Computed values

## Y4RhSn8 (space group Pmm2)
DFT (r2SCAN) results
density of states at the Fermi energy including spin-orbit interaction: 0.42 per eV per atom

## La2Ir3PdSb4 (space group P-4m2)
DFT (r2SCAN) results
lanthanum 5d occupation number per atom: 2.2
occupied La 5d band center relative to the Fermi level: -2.56 eV
lanthanum 4f occupation number per atom: 0.2
occupied La 4f band center relative to the Fermi level: -1.77 eV
iridium 5d occupation number per atom: 8.2
occupied Ir 5d band center relative to the Fermi level: -2.91 eV

## LaAuCd2 (space group Cmcm)
DFT (r2SCAN) results
La 5d contribution to N(E_F) in states per eV per La atom: 1.00
La 4f contribution to N(E_F) in states per eV per La atom: 0.12
Au 5d contribution to N(E_F) in states per eV per Au atom: 0.042
Cd 4d contribution to N(E_F) in states per eV per Cd atom: 0.009

## UBrF2 (space group Cmcm)
r²SCAN+U results
electron m* (∥ a): 3.4 m0
electron effective mass along the b axis: 7.1 m0
electron effective mass m_e* along the c direction: 9.8 m0

## BaV2O5(SeO3) (space group Pnma)
DFT (r2SCAN) results
mean Bader charge on barium atoms: 1.71 e
mean Bader charge on vanadium atoms: 2.30 e
mean Bader charge on selenium atoms: 2.06 e
mean Bader charge on oxygen atoms: -1.05 e

## Cu2F5 (space group P-1)
DFT (r2SCAN) results
average volume of copper atoms by Bader partitioning: 8.4 Å3
average volume of fluorine atoms by Bader partitioning: 13.0 Å3

## Al5Ge (space group Cmmm)
DFT (r2SCAN) results
elastic shear modulus: 22.6 GPa
E: 62.4 GPa
Poisson's ratio: 0.38
mass density: 3.54 g/cc
bulk modulus B: 85.0 GPa
A^U: 0.32

## Na2SrPuSe4 (space group P2/m)
r²SCAN+rVV10 results
minimum plutonium–selenium bond distance d_min: 2.80 Å
minimum sodium–selenium bond distance d_min: 2.94 Å
minimum strontium–selenium bond distance d_min: 3.04 Å